DFT results

Task: estimate the ωB97M-V/SMD//B3LYP-D4 with no outer waters result for [YF₂(H₂O)₆]⁺(aq) (dodecahedral, singlet).
Answer: Wiberg index for the yttrium–fluorine bond 0.57, minimum yttrium–water Wiberg bond index 0.24 and largest Y–water Wiberg bond order 0.27